DFT results

The complex formed by an Al-on-Hf substitution and a Si-on-Hf substitution in m-hafnium(IV) oxide (charge 0, spin 1/2, about C1 symmetry, nucleus: Hf with 7 O at 2.03 to 2.32 Å, 2.14 Å from the atom with the most spin) was studied in hybrid DFT (HSE06) (remark: a lower, rearranged state exists; the isotropic part lacks core polarization), where its ¹⁷⁷Hf principal hyperfine coupling constant (smallest in magnitude) equals -13.2 MHz, its principal component of A(¹⁷⁷Hf) with the second-largest magnitude equals -13.4 MHz and its hafnium-177 hyperfine interaction tensor eigenvalue farthest from zero equals -14.4 MHz.
A metal with a share of the trapped electrons at interstitial H (charge -1; with two electrons trapped on metals) in amorphous In-Ga-Zn oxide (In:Ga:Zn = 3:1:1) was studied in HSE06 ΔSCF on r2SCAN geometries (remark: not checked against measurements; a learned potential made the glass; without the cell's charged background, about 0.2 eV higher per unit of positive charge; most sites may ionize in a larger cell; some sites aren't minima in HSE06; some sites include a lasting rearrangement of the glass; most sites are probably less stable than at charge +1), where its Zn 2p BE shift vs. the defect-free film's Zn mean (average of 8 Zn sites) equals -0.10 eV, its lowest Zn 2p binding energy shift among 8 Zn sites with respect to the Zn average in the defect-free film equals -0.44 eV and its Zn 2p BE shift vs. the defect-free film's Zn mean (highest of 8 sites occupied by Zn) equals 0.18 eV.
Within LAK on r2SCAN geometries, an O atom (bonded to 4 Zn at 1.86 to 2.04 Å) in non-crystalline In-Zn oxide of metal composition In:Zn = 1:3 (defect-free, melt-quenched sample 7) (remark: such values missed their lab check; a learned potential made the glass) is found to have a NQCC C_Q for ¹⁷O of 1.57 MHz.
A neutral Te atom on Ge's site in H-covered Ge(001)-2×1 (1.28 nm² cell) was studied in HSE06-D3(BJ)//r2SCAN+rVV10 (remark: r2SCAN+rVV10 missed its lab check; includes a rearrangement of the surface; its electronic state is in doubt; other bonds change too), where its segregation energy to the first (top) atomic layer from the 9th (negative = energetically favored) equals -0.88 eV.
Within ωB97M-V/SMD//B3LYP-D4, the second transition-state structure of Si-N bond rupture in aqueous Si(NHSiH3)(NH2)2-NHSiH3 (Si₃N₄ cluster) by HF with added H3PO4 (3 further explicit waters, etchant at 1 mol/L, its parts already together, associative path; at this point: Si-O forms) is found to have a Wiberg bond index of the Si–N bond to the leaving group of 0.73, a charge of the central Si in Knizia's intrinsic atomic orbital scheme of 1.78 e, a q_IAO(leaving N) of -1.17 e and a forming-bond Si–O Wiberg index of 0.14.
Within DD-r2SCAN, a Pt-on-Al substitution in alpha-aluminum(III) oxide (R-3c, no. 167) (total magnetic moment 1 μB for q = -2 and 0 μB for q = -3) (remark: one charge is never the lowest (negative U); such values missed their lab check) is found to have an E_rel (q = -2, from the q = -3 geometry) of 1.69 eV, a Huang–Rhys factor S for relaxation in charge state -2 from the geometry of charge state -3 of 69, an effective mode energy in charge state -2, one-dimensional -2/-3 configuration coordinate of 20 meV, an E_rel (q = -3, from the q = -2 geometry) of 1.75 eV, a Huang–Rhys factor S for relaxation in charge state -3 from the geometry of charge state -2 of 59 and an effective mode energy in charge state -3, one-dimensional -2/-3 configuration coordinate of 24 meV.
Within PBEsol + harmonic transition-state theory on rescaled r2SCAN geometries and vibrations, P_i migration in Ni2Al3 (P-3m1, no. 164) (stable site: P in place of Al, Al pushed out, fastest path inside the (001) plane, 1 bar partial pressure of both PH3 and H2, dilute, no compound forming) (remark: not checked against measurements; one saddle of the network is mostly a move of host atoms, with an assumed prefactor; beyond the dilute limit, so only a formal value) is found to have a base-10 logarithm of the permeability in atoms per meter per second at 800 °C of 17.1.
An In atom (neighbours O at 2.10, 2.10, 2.11, 2.28 and 2.32 Å; nearest metal Zn at 3.11 Å; 4.26 Å from the defect) at an O vacancy holding one H (charge 0; as H on metal; the missing O was bonded to 1 In, 2 Ga and 1 Zn; nearest metals Zn at 1.7 Å, Ga at 1.9 Å, Ga at 2.3 Å, In at 2.7 Å and Ga at 3.2 Å) in a-In–Ga–Zn–O with cation ratio In:Ga:Zn = 1:3:6 was studied in DFT (r2SCAN) (remark: not checked against measurements; a learned potential made the glass; it may ionize in a larger cell; this method's Ga and In couplings were 30 to 70% too small in two measured radicals; the isotropic part lacks core polarization; this form is never the stable one in HSE06), where its isotropic hyperfine interaction with the indium-115 nucleus equals 338 MHz, its weakest principal hyperfine coupling to the indium-115 nucleus equals 335 MHz, its ¹¹⁵In A-tensor principal value (middle by absolute value) equals 335 MHz and its largest-magnitude principal value of the ¹¹⁵In hyperfine tensor equals 345 MHz.